DFT results

With DFT-r2SCAN, we obtain for Hf4CoP (space group P6222) a largest atomic moment of 1.24 μB, a magnetisation of 0.00 T, a size of the spin polarisation at Fermi level of 0.0 % and a lead of parallel spins over the best other order of -79 meV per magnetic atom.

Calculations on CsCu3TiS4 (space group C222) with r2SCAN+rVV10 yield a density of 4.52 g/cm³, an energy above competing phases of 13 meV/atom and a cohesive energy of 4.36 eV/atom.

Calculations on PtSeS (space group P3m1) with DFT-HSE06 yield a theoretical band gap of 1.26 eV.

Calculations on PbMn15O16 (space group I-42m) with r2SCAN+U yield a theoretical band gap of 1.81 eV.

Calculations on LiSb(BO3)2 (space group R-3) with DFT-PBEsol yield a net magnetic moment of 0.00 μB per atom.

Calculations on KGaMo2O8 (space group P-3) with DFT-r2SCAN yield a shear modulus of 19.6 GPa and a Young's modulus of 43 GPa.

Calculations on SiBr2F2 (space group Fmm2) with DFT-HSE06 yield a theoretical least direct gap of 6.43 eV, a density of 2.10 g/cm³ and an energy above competing phases of 21 meV/atom.

Calculations on Na4Ti11O24 (space group Amm2) with r2SCAN+rVV10 yield a net magnetic moment of 0.00 μB per atom.